DFT results

LDA gives a neutral As vacancy (site 3 of 3) in In6N2As3Sb [P3m1] (36-atom cell) (remark: doubtful) a M_tot per cell of 0.335 μB and a largest single-site spin moment (m_max) of 0.042 μB. r2SCAN predicts that N-site Si in aluminum nitride [No. 216] (1 out of 16) has a M_tot per cell of 1 μB and a largest single-site spin moment (m_max) of 0.208 μB.